DFT results

rev-vdW-DF2 run on Ru(cyclo[C(CH2CH2)CHCHCHCHCH]) adsorbed at the (10-15) face of Ru finished: shortest Ru_ads–Ru_surf distance = 2.46 Å, minimum bond length from adsorbed-species carbon to surface ruthenium = 2.09 Å, r_max(C–C), adsorbate-internal bonds = 1.53 Å, longest Ru–C bond in the adsorbed species = 2.31 Å
rev-vdW-DF2 run on RuO4 adsorbed on CsCl-type RuSi(110) with Ru/Si termination finished: shortest Ru_ads–Ru_surf distance = 2.37 Å, minimum bond length from adsorbed-species ruthenium to surface silicon = 2.89 Å, minimum bond length from adsorbed-species oxygen to surface silicon = 1.66 Å, longest Ru–O bond in the adsorbed species = 2.08 Å
r²SCAN+rVV10 run on RuO4 on an initially clean (110) surface of RuAl, coverage 1.00 per nm², intact (remark: partly dissociated, with a bond stretched by over 18%; at best metastable, as a reacted form is lower in r2SCAN+rVV10) finished: d(Ru_ads–Ru_surf), shortest = 2.62 Å, min. d(Ru–Al), adsorbate Ru to surface Al = 2.34 Å, min. d(O–Ru), adsorbate O to surface Ru = 2.08 Å, min. d(O–Al), adsorbate O to surface Al = 2.01 Å, largest change in d(Ru–O) from the free to the adsorbed molecule = 0.370 Å